Simulation summary

Formula	Symmetry	Functional	Remark	Formation energy from the elements [eV/atom]	experimental value
Sn4Ge3Si5	Cm, No. 8	SevenNet-l3i5 (machine-learned potential)	-	0.19	-
PbBaF4	P4/nmm, No. 129	r²SCAN+D3(BJ)	-	-3.38	-
In5Ag4Au3	P3m1, No. 156	LDA	doubtful: it includes the strain energy of another functional's geometry	0.05	-
BiOCl	Pnma	PBE+D3(BJ)	-	-1.31	BiOCl (P4/nmm): formation enthalpy -87.3 kcal/mol (298 K)
ordered Sn0.625Si0.375	P-43m, No. 215	PBE	-	0.15	-
IrNi3Ge2Si2	Pm	LDA	-	-0.47	-
Ni5Co4Fe2Mn	Pmmm, No. 47	PBEsol	-	-0.03	-
In2O3	Pbca	PBE	-	-1.49	In2O3 (cubic, Ia-3): formation enthalpy -925.79 kJ/mol, or -1.919 eV/atom (298.15 K)
WZrGe2	Immm, No. 71	r2SCAN	doubtful: it includes the strain energy of another functional's geometry	-0.05	-
TeMoO6	Amm2	rev-vdW-DF2	-	-1.34	-
Ag17La2	R-3m, No. 166	PET-OMat-S (machine-learned potential)	-	-0.11	-
Hf3Mo3C2N4	P-3m1	PBE	doubtful: it includes the strain energy of another functional's geometry	-0.46	-
Sr2TiSnO6	P4/mmm	MS2	doubtful: it includes the strain energy of another functional's geometry	-2.90	-
Si2CGe	R3m, No. 160	r2SCAN	doubtful: it includes the strain energy of another functional's geometry	0.38	-
Ga6P4SbAs	Cm	PBEsol	-	-0.32	-
ordered Rb0.5Li0.5HO	Pm, No. 6	PBE	doubtful: it includes the strain energy of another functional's geometry	-1.34	-